Compound & Symmetry & Case & Functional & Electronic density of states near the Fermi level (within about 0.4 eV) [states/eV per atom] \\
\hline
Ca2La3Sn3 intermetallic & P6_3/mcm & neutral interstitial H (H_i), 32-atom host supercell & r2SCAN & 0.391 \\